Sc2Bi [I4/mmm]
functional: r²SCAN
calculated energy gap: 0.00 eV

Li7Co3Mn2O12 [C2/m, No. 12]
functional: HSE
calculated energy gap: 3.58 eV

Tl3WI2Br6 [P-1, No. 2]
functional: HSE
calculated energy gap: 0.39 eV

KI2 [I4/mmm]
functional: HSE
calculated energy gap: 1.99 eV

KEr(SeO4)2 [P-3]
functional: r²SCAN
remark: 4f levels left out
calculated energy gap: 4.77 eV

Rb2NdYS4 [P2/m]
functional: r²SCAN+rVV10
remark: 4f levels left out
calculated energy gap: 2.56 eV

MgCu3Al9 [C2/m, No. 12]
functional: r²SCAN
calculated energy gap: 0.00 eV

RbCuUS4 [P-1]
functional: r²SCAN
calculated energy gap: 0.61 eV

RbKCdCl4 [I4mm, No. 107]
functional: HSE
calculated energy gap: 4.62 eV

K3ErOs2O9 [P-3m1, No. 164]
functional: r²SCAN
remark: 4f levels left out
calculated energy gap: 0.00 eV

Sr2RhIr3Sb4 [P-4m2, No. 115]
functional: HSE
calculated energy gap: 0.00 eV

ScTi2Se4 [C2/m, No. 12]
functional: HSE
calculated energy gap: 0.75 eV